Calculated properties

Zn-site Ge in pyrite-type ZnO2 (on 1 of 8 sublattice sites) was studied in DFT-LDA (remark: doubtful: it includes the strain energy of another functional's geometry), where its substitution energy equals 1.73 eV.

Within DFT-LDA, the (1 0 0) surface of ZrRhCuSi2 (No. 119) (d_slab = 7.5 Å) is found to have a density of states within about 0.2 eV of the Fermi level of 0.735 states/eV per atom.